DFT results

Q: What does GGA-PBEsol give for Sc2GaF9 (space group P-3m1) (-2.4% uniaxial strain along [0001])?
A: The strain energy is 1.721 meV atom⁻¹ and the axial stress under uniaxial loading (tensile positive) is -1.455 GPa.